Calculations on In$_\text{Si}$ in O3 Si1 Zn1 [No. 62] (12.5% In doping) with r²SCAN yield an a-axis lattice constant of 5.002 Å, a b lattice parameter of 7.150 Å, a unit-cell edge length c of 4.865 Å, an average of the 6 shortest interatomic distances from the doping site of 2.071 Å and a lattice volume change on a per-atom basis of 5.344 %.

Calculations on B$_\text{N}$ (site 1 of 2) in N6 Y5 Zr1 [No. 12] (1 of 18 replaced) with r²SCAN yield an a-axis lattice constant of 5.955 Å, a b lattice parameter of 10.30 Å, a unit-cell edge length c of 5.949 Å, an average of the 6 shortest interatomic distances from the doping site of 2.466 Å and a lattice volume change on a per-atom basis of 1.666 %.

Calculations on Ga$_\text{Tl}$ in Ag1 Cl6 Cu1 Tl2 [No. 139] (1 of 8 replaced) with GGA-PBEsol yield an a-axis lattice constant of 6.862 Å and a unit-cell edge length c of 9.756 Å.

Calculations on Ca4 Ir4 O13 S1 [No. 5] (pair in the far arrangement) with r²SCAN yield an a-axis lattice constant of 10.43 Å, a b lattice parameter of 10.18 Å, a unit-cell edge length c of 10.47 Å and a minimum S–S separation of 4.326 Å.

Calculations on Sb substituting for Ge (site 4 of 5) in Ge5Si3C6 [Cm] (1 in 15) with GGA-PBEsol yield an a-axis lattice constant of 5.567 Å, a b lattice parameter of 3.214 Å, a unit-cell edge length c of 20.06 Å, an average of the 3 shortest interatomic distances from the doping site of 2.142 Å and a lattice volume change on a per-atom basis of 1.392 %.

Calculations on Al6 As1 Ga1 P6 [No. 160] with r²SCAN yield an a-axis lattice constant of 3.891 Å and a unit-cell edge length c of 66.73 Å.

With HSE06, we obtain for Sb$_\text{Si}$ in wadsleyite (Mg$_{2}$SiO$_{4}$) [No. 74] (1 of 4 replaced) an a-axis lattice constant of 5.741 Å, a b lattice parameter of 11.87 Å, a unit-cell edge length c of 8.340 Å, an average of the 4 shortest interatomic distances from the doping site of 1.976 Å and a lattice volume change on a per-atom basis of 5.656 %.

Calculations on S$_\text{Te}$ (4-fold site) in Cd1 Cs1 La1 Te3 [No. 63] (1 of 18 replaced) with r²SCAN yield an a-axis lattice constant of 4.683 Å, a b lattice parameter of 16.97 Å, a unit-cell edge length c of 12.18 Å, an average of the 4 shortest interatomic distances from the doping site of 2.829 Å and a lattice volume change on a per-atom basis of -1.830 %.

With r²SCAN, we obtain for Au1 Hf4 Rh1 [No. 123] an a-axis lattice constant of 3.241 Å and a unit-cell edge length c of 11.13 Å.

With r²SCAN, we obtain for Si$_\text{Al}$ in Al1 In2 Sc5 [No. 69] (1 of 4 replaced) an a-axis lattice constant of 6.236 Å, a b lattice parameter of 6.236 Å, a unit-cell edge length c of 18.04 Å, an average of the 12 shortest interatomic distances from the doping site of 3.127 Å and a lattice volume change on a per-atom basis of -0.998 %.

With r²SCAN, we obtain for In substituting for Si (site 2 of 5) in SnSi5C6 [Cm] (1 in 15) an a-axis lattice constant of 11.85 Å, a b lattice parameter of 3.163 Å, a unit-cell edge length c of 7.632 Å, an average of the 4 shortest interatomic distances from the doping site of 2.181 Å and a lattice volume change on a per-atom basis of 2.551 %.

With r²SCAN, we obtain for ZrTiSi [P31m] an a-axis lattice constant of 7.029 Å and a unit-cell edge length c of 3.703 Å.

Calculations on Ag$_\text{Ru}$ in Ni2 Rh5 Ru1 [No. 139] (1 of 4 replaced) with r²SCAN yield an a-axis lattice constant of 5.317 Å, a unit-cell edge length c of 7.489 Å, an average of the 12 shortest interatomic distances from the doping site of 2.709 Å and a lattice volume change on a per-atom basis of 0.627 %.

Calculations on Zn$_\text{Ga}$ in Al3 As5 B1 Ga1 [No. 160] (1 of 4 replaced) with r²SCAN yield an a-axis lattice constant of 3.891 Å, a unit-cell edge length c of 48.14 Å, an average of the 4 shortest interatomic distances from the doping site of 2.408 Å and a lattice volume change on a per-atom basis of -0.191 %.

With r²SCAN+D3(BJ), we obtain for B$_\text{C}$ (site 3 of 3) in Ag1 C4 N3 [No. 46] (1 of 32 replaced) an a-axis lattice constant of 7.872 Å, a b lattice parameter of 9.712 Å, a unit-cell edge length c of 6.269 Å, an average nearest-neighbor distance at the doped site of 1.285 Å and a lattice volume change on a per-atom basis of -0.191 %.

With r²SCAN+rVV10, we obtain for Se substituting for S in SnS [P21/m] (1 in 16) an a-axis lattice constant of 4.268 Å, a b lattice parameter of 4.024 Å, a unit-cell edge length c of 5.985 Å, an average of the 3 shortest interatomic distances from the doping site of 2.795 Å and a lattice volume change on a per-atom basis of 0.735 %.

Calculations on Co substituting for Ta in M-type LuTaO4 [C2/c] (1 in 4) with HSE06 yield an a-axis lattice constant of 6.769 Å, a b lattice parameter of 10.81 Å, a unit-cell edge length c of 4.956 Å, an average of the 4 shortest interatomic distances from the doping site of 1.794 Å and a lattice volume change on a per-atom basis of -2.079 %.

With r²SCAN, we obtain for Ba1 Ge1 P2 [No. 122] an a-axis lattice constant of 7.214 Å and a unit-cell edge length c of 7.991 Å.

With r²SCAN, we obtain for S2 Se1 Y3 [No. 164] an a-axis lattice constant of 3.961 Å and a unit-cell edge length c of 9.719 Å.

Calculations on Cu1 O4 Ru1 [No. 30] with r²SCAN yield an a-axis lattice constant of 4.868 Å, a b lattice parameter of 4.396 Å and a unit-cell edge length c of 5.641 Å.

Calculations on Cs1 K1 Na2 Te2 [No. 99] with r²SCAN yield an a-axis lattice constant of 5.204 Å and a unit-cell edge length c of 8.447 Å.

Calculations on Fe$_\text{Mn}$ in Ba1 F4 Mn1 [No. 36] (1 of 4 replaced) with HSE06 (remark: not the ground state) yield an a-axis lattice constant of 4.236 Å, a b lattice parameter of 15.23 Å, a unit-cell edge length c of 5.976 Å, an average of the 6 shortest interatomic distances from the doping site of 2.090 Å and a lattice volume change on a per-atom basis of -1.003 %.

Calculations on Bi$_\text{Hg}$ in Hg1 Te4 Zn3 [No. 31] (1 of 4 replaced) with r²SCAN yield an a-axis lattice constant of 8.841 Å, a b lattice parameter of 7.689 Å, a unit-cell edge length c of 7.244 Å and a lattice volume change on a per-atom basis of 2.166 %.

With r²SCAN, we obtain for Si$_\text{As}$ (next to 3 Ga and 1 In) in As3 Ga1 In3 P1 [No. 156] (1 of 12 replaced) an a-axis lattice constant of 4.181 Å, a unit-cell edge length c of 13.88 Å, an average of the 4 shortest interatomic distances from the doping site of 2.482 Å and a lattice volume change on a per-atom basis of -0.367 %.

Calculations on Nb$_\text{Zr}$ in C2 Si1 Zr1 [No. 156] (1 of 9 replaced) with r²SCAN yield an a-axis lattice constant of 3.361 Å, a unit-cell edge length c of 5.410 Å, an average of the 4 shortest interatomic distances from the doping site of 2.046 Å and a lattice volume change on a per-atom basis of -0.971 %.

Calculations on Ti$_\text{Ta}$ (site 1 of 2) in Rh1 Ta1 [No. 51] (1 of 12 replaced) with r²SCAN yield an a-axis lattice constant of 13.65 Å, a b lattice parameter of 2.858 Å, a unit-cell edge length c of 4.791 Å, an average of the 12 shortest interatomic distances from the doping site of 2.805 Å and a lattice volume change on a per-atom basis of -0.367 %.

With GGA-PBEsol, we obtain for Mn3Ge [P63/mmc] an a-axis lattice constant of 5.085 Å and a unit-cell edge length c of 4.104 Å. Experimentally, it has a = 5.347 Å (D0_19, composition Mn3.4Ge).

With r²SCAN, we obtain for Fe$_\text{Co}$ in B2 Co1 Ni3 [No. 42] (16.7% Fe doping) an a-axis lattice constant of 4.180 Å, a b lattice parameter of 7.051 Å, a unit-cell edge length c of 6.983 Å, an average of the 15 shortest interatomic distances from the doping site of 2.460 Å and a lattice volume change on a per-atom basis of 0.388 %.

Calculations on InAl2As3 [Pmn21] with HSE06 yield an a-axis lattice constant of 4.112 Å, a b lattice parameter of 12.38 Å, a unit-cell edge length c of 5.807 Å, a D$_{calc}$ of 4.423 g cm⁻³, an average nearest-neighbor distance of 2.482 Å and a shortest interatomic contact of 2.446 Å.

With r²SCAN, we obtain for P$_\text{As}$ (site 1 of 7) in Al7 As7 In1 Sb1 [No. 8] (1 of 21 replaced) an a-axis lattice constant of 13.52 Å, a b lattice parameter of 4.090 Å, a unit-cell edge length c of 14.19 Å, an average of the 4 shortest interatomic distances from the doping site of 2.413 Å and a lattice volume change on a per-atom basis of -0.451 %.

With r²SCAN, we obtain for As$_\text{Si}$ in Rh1 Si1 V6 [No. 200] (1 of 4 replaced) an a-axis lattice constant of 4.719 Å, an average of the 12 shortest interatomic distances from the doping site of 2.663 Å and a lattice volume change on a per-atom basis of 0.403 %.

With r²SCAN, we obtain for Cd$_\text{Pd}$ in Ba2 Pd1 Sr1 [No. 71] (11.1% Cd doping) an a-axis lattice constant of 4.672 Å, a b lattice parameter of 6.210 Å, a unit-cell edge length c of 13.78 Å, an average of the 6 shortest interatomic distances from the doping site of 3.328 Å and a lattice volume change on a per-atom basis of 2.118 %.